Formula  System  Theory  Remark  log10 θ_eq of the intact molecule at 250 °C, neglecting reactions
amorphous SiO2 with 4.1 OH/nm²  (ethylcyclopentadienyl)(pyrrolyl)ruthenium adsorbed on a full inhibitor layer of bis(dimethylamino)dimethylsilane (bound by SiMe2(NMe2)2 + H* → SiC4H12N* + C2H7N; 2.1 per nm²), 1.45 nm² periodic slab, gas held at 10 Pa  transition-state theory on r2SCAN+rVV10  not checked against measurements; one patch of a glass that a learned potential made; the slab has a lower form; with estimated vibrations  -8.4
bare Ru(0001) surface  TiCl4 adsorbed on a full inhibitor layer of butanethiol (bound by BuSH → C4H9S* + ½ H2; 5.7 per nm²), less one molecule per cell,, 1.57 nm² periodic slab, gas held at 10 Pa  transition-state theory on rev-vdW-DF2//r2SCAN+rVV10  not checked against measurements; each molecule is taken to wait as the bound ion; it binds more strongly between the inhibitors; the adsorbed precursor is ionized, so this holds only at about one per cell; with estimated vibrations  -5.0